At the DFT (r2SCAN) level, interstitial As in diamond cubic Si [Fd-3m] (charge -1) (remark: such values missed their lab check; one k-point can split like atoms by about 0.3 eV; the frozen core may make Si's shifts 10 to 20% too large) shows a Si 2p binding-energy shift from the defect-free crystal in the initial-state approximation (average of 2 atoms 2.3 Å from the defect center) of -0.54 eV, a Si 2p binding-energy shift from the defect-free crystal in the initial-state approximation (average of 2 atoms 2.6 Å from the defect center) of -0.19 eV, a Si 2p binding-energy shift from the defect-free crystal in the initial-state approximation (average of 2 atoms 2.9 Å from the defect center) of -0.20 eV, a Si 2p binding-energy shift from the defect-free crystal in the initial-state approximation (average of 2 atoms 3.4 Å from the defect center) of -0.34 eV, a Si 2p binding-energy shift from the defect-free crystal in the initial-state approximation (average of 2 atoms 3.5 Å from the defect center) of -0.18 eV and a Si 2p binding-energy shift from the defect-free crystal in the initial-state approximation (average of 2 atoms 3.6 Å from the defect center) of -0.22 eV.
According to DFT (r2SCAN), the F(i)-Cl(C) associate in 4H-SiC (4H phase, q = 0, C lattice site with 4 C–Si distances of 1.88–1.90 Å) (remark: such values missed their lab check; the frozen core may make Si's shifts 10 to 20% too large) has an initial-state chemical shift of the silicon 2p binding energy, referenced to the perfect lattice, for the atom with the higher value of 2 distinct kinds lying 3.1 Å from the centre of the defect of 0.77 eV.